Calculated properties

orthorhombic TiTa₂Si₆ (C222); WC (remark: doubtful: it includes the strain energy of another functional's geometry); formation energy: -0.59 eV/atom
tetragonal BaPtSi₃ (I4mm); MACE-MPA-0 (machine-learned potential); formation energy: -0.60 eV/atom